[mBEEF] RuCo₂Ag (112̄0) (P3m1, #156), film thickness 7.9 Å: calculated band gap = 0.00 eV
[PBEsol] NbMnAs (P-62m), (10-10) surface, 11.1 Å film (remark: not the ground state; doubtful): specific surface energy = 2.14 J/m^2
[HSE06] Li₂MnBr₅ (Cm, #8), Ni-for-Mn substitution, on 1 of 4 sublattice sites: substitution energy E_sub = 1.63 eV
[HSE06] RuCo₂Cu₂Al₅ (Amm2, #38): calculated band gap = 0.00 eV